PBE0-D3(BJ) gives the gas-phase reaction TeCl(SMe) → TeCl + SMe a Te-S distance to the leaving ligand in the reactant of 2.326 Å, a total Wiberg-Mayer bond order to the leaving ligand of 1.10, a relaxed force constant of the bond that breaks of 225 N/m, a Bader charge on the leaving ligand in the reactant of -0.21 e and an electronic dissociation energy to unrelaxed fragments of 256 kJ/mol.